Calculated properties

With r2SCAN, we obtain for the point defect Be<sub>Si</sub> in TaSi<sub>2</sub> (tantalum silicide) in P6<sub>2</sub>22, No. 180 (remark: not checked against measurements) a dissolution energy of Be with elemental bulk Be and Si as reference states of 0.43 eV.
Calculations on the aqueous oxidation of the Ge-Si bond of Ge(OH)-Si at a corner of a ten-atom cage cut from silicon and capped with H, as on a (111) face, with Si elsewhere (a cluster model of SiGe) by H2O2 (stepwise oxidative pathway, 1 M etchant, 3 added explicit waters) with ωB97M-V/SMD//B3LYP-D4 (remark: this method missed its lab check) yield a product-complex free energy at 25 °C, referenced to the free reactants of -407.1 kJ/mol.
With r2SCAN+rVV10, we obtain for one H2 molecule in Si-rich a-SiN:H with 13 at.% H (Si<sub>52</sub>N<sub>56</sub>H<sub>16</sub> model) (guest stationary in the most stable position of one cell, its centre 2.24 Å from the nearest atom of the empty glass, nearest guest–host pair H–H at 2.16 Å) (remark: the glass is a bond-switching model) a total Bader charge of the molecule of -0.01 e, a separation of the bonded atoms in the molecule of 0.748 Å, a largest shift in position of a host atom of 0.06 Å and an E<sub>strain</sub> (glass) of 0.00 eV.
With HSE06-D3(BJ)//r2SCAN+rVV10 with a CCSD(T) cluster correction, we obtain for the reaction Ga(CH3)3(g) + H* → Ga(CH3)2* + CH4(g) (exchange with a surface group; the two bonds swap partners) at a surface Ge atom next to Si on H-terminated Si(001)-(2×1) (periodic cell with a 2.36 nm² cross section) (remark: not checked against measurements) an activation energy from the adsorbed state of 1.09 eV, an E<sub>TS</sub> relative to the separated reactants of 0.58 eV, a backward activation energy from the adsorbed product complex of 1.94 eV and an overall barrier height including desorption, max(E<sub>j</sub> − E<sub>i</sub>) over all states i and later states j of 1.09 eV.
With r2SCAN-D4//ωB97X-D3(BJ), we obtain for the vapor-phase protolysis Si(CH<sub>3</sub>)<sub>3</sub>(N(CH<sub>3</sub>)<sub>2</sub>) + HBr -> SiBr(CH<sub>3</sub>)<sub>3</sub> + HN(CH<sub>3</sub>)<sub>2</sub> a 298 K reaction enthalpy of -54.4 kJ/mol.
With HSE06, we obtain for the (P<sub>Si</sub> + P<sub>Si</sub>) complex in Si<sub>2</sub>N<sub>2</sub>O in Cmc2<sub>1</sub>, No. 36 (charge +1, spin 1/2, about C1 symmetry, nucleus: P with 1 O at 1.50 Å and 3 N at 1.66 Å, part of the defect, 3.44 Å from the atom with the most spin) (remark: this charge is never the stable one; the isotropic part lacks core polarization) an isotropic component of the phosphorus-31 hyperfine tensor of 47.7 MHz and a dipolar ³¹P hyperfine coupling T (A∥ = A<sub>iso</sub> + 2T) of 9.63 MHz.
With HSE06 on r2SCAN geometries, we obtain for an O atom (neighbours Ga at 1.91 Å (which has 4 O), In at 2.25 Å (5 O), In at 2.26 Å (5 O), In at 2.53 Å (6 O); 3.18 Å from the defect) at an O vacancy (charge +2; the missing O was bonded to 2 In and 2 Ga; nearest metals Ga at 2.3 Å, In at 2.3 Å, Ga at 2.4 Å, In at 2.6 Å and Ga at 3.4 Å) in amorphous indium-gallium oxide (3:1 In:Ga) (remark: such values missed their lab check; a learned potential made the glass; includes a lasting rearrangement of the glass) a ¹⁷O NMR quadrupolar coupling parameter C_Q of 2.93 MHz and an asymmetry parameter η of the electric field gradient tensor of 0.87.
Calculations on the point defect As<sub>i</sub> in AlN (aluminum nitride) (uncharged defect with 1 unpaired spin, mean over directions) with PBEsol (partly with r2SCAN force constants) + T-matrix and Boltzmann transport (remark: the same calculation in r2SCAN missed its lab check; leaves out scattering by the defect's spin or reorientation; rough, as it's largely extrapolated to long waves) yield a lattice thermal conductivity (LTC) with 1 × 10^21 defects/cm^3 at T = 300 K of 25.6 W/m-K.
With rev-vdW-DF2 on r2SCAN+rVV10 geometries, we obtain for the reaction W-O + H2S → W-SH + H-O of one molecule with one W-O bond in amorphous WO3 (at one 1.94 Å bond picked for a low transition state, with the attacked W bonded to 5 O, and the leaving O to 2 W at an angle of 105° to the bond) (remark: barely checked against measurements; a learned potential made the glass; other bonds change too; its cells are open ones, with large voids; probably about 0.2 eV too low, to judge by coupled cluster on molecules; the search is unsure in glasses with a metal; the attacked bond doesn't fully break) an energy barrier relative to the most stable pre-reaction complex at the bond of 0.67 eV.
With HSE06+D3(BJ), we obtain for an O vacancy near the a-Al<sub>2</sub>O<sub>3</sub>/SnO(001) interface (at a depth of 1.5 Å in amorphous Al<sub>2</sub>O<sub>3</sub> from interface 2, 3-fold coordinated by Al) (remark: one site in one model) a net spin magnetic moment in charge state 0 of 0.00 Bohr magnetons and a shortest Al-Al distance across the vacancy in charge state 0 of 2.87 Å.
With r2SCAN, we obtain for a Zn atom (bonded to 4 O; 3.67 Å from the defect) at an O vacancy holding one H (charge -1; as H on metal; the missing O was bonded to 3 Ga; nearest metals Ga at 1.2 Å, Ga at 1.8 Å, Ga at 2.8 Å, Ga at 2.9 Å and Zn at 3.5 Å) in amorphous Ga-Zn oxide (Ga:Zn = 2:1) (remark: not checked against measurements; a learned potential made the glass; metals trap two of the electrons; without the cell's charged background, about 0.2 eV higher per unit of positive charge; with the core hole its sign may differ) an initial-state contribution to the Zn 1s binding energy shift from the average over Zn atoms in the defect-free film of 0.61 eV and a Zn 1s binding energy shift in the initial-state approximation, relative to the same atom without the defect of 0.02 eV.
Calculations on one impact of a neutral 25 eV Ar atom on initially bare monoclinic HfO2(-111), after adding 5.3 HF per nm² (impacting along the normal, with in-plane distances of 1.68 Å from H (0.8 Å below the surface top) and 1.51 Å from O (1.7 Å below the surface top), at 0 K) with r2SCAN molecular dynamics (remark: the total energy wasn't well conserved; one trajectory, not a mean) yield an E<sub>kin</sub> of the remaining atoms at the final time step (297 fs) of 4.96 eV, a ΔPE at the last time step (297 fs) of 6.85 eV and an E<sub>diss</sub> (damping into the surrounding solid, end of the 297 fs run) of 3.23 eV.
Calculations on NO adsorbed on the (0001) face of ruthenium already covered with 1.9 cyclopentadienyl ligands per square nanometer (simulation cell of 1.59 nm² in the surface plane) with RPBE//rev-vdW-DF2 (remark: the same calculation in rev-vdW-DF2 missed its lab check on clean surfaces) yield an E<sub>ads</sub> (negative if bound) of -2.21 eV.
With DD-PBE0 on HSE06 geometries, we obtain for the (Li<sub>Ga</sub> + Ti<sub>Ga</sub>) complex in beta-Ga<sub>2</sub>O<sub>3</sub> (charge 0, spin 1/2, on the Ga site with 4 O at a mean 1.84 Å and the Ga site with 6 O at a mean 2.00 Å, about C1 symmetry, nucleus: Ti with 6 O at 1.75 to 2.21 Å, part of the defect, 4.52 Å from the atom with the most spin) a spin density integrated over the atom's Voronoi cell of 0.000 electrons.
With RPBE, we obtain for an isolated Au adatom on Nb(110) (remark: the same calculation in r2SCAN+rVV10 missed its lab check on barriers) an adatom migration barrier for hopping in the most favorable direction of 0.290 eV.
Calculations on a C atom (bonded to H and 2 C; one of 3 alike) of intact adsorbed pyridine on clean Si-Co-Si trilayer-terminated CoSi<sub>2</sub>(111) (at a coverage of 0.91/nm²) with r2SCAN ΔSCF on r2SCAN+rVV10 geometries (remark: not checked against measurements) yield a core-level C 1s binding-energy shift (relative to C bonded to H and 2 C in gaseous pyridine, a mean over 3 such atoms, after adding the adsorbate-free surface's work function) of -0.50 eV, an initial-state part of the C 1s shift (relative to C bonded to H and 2 C in gaseous pyridine, a mean over 3 such atoms, after adding the adsorbate-free surface's work function) of 2.07 eV and a final-state (screening) part of the C 1s shift (relative to C bonded to H and 2 C in gaseous pyridine, a mean over 3 such atoms, after adding the adsorbate-free surface's work function) of -2.57 eV.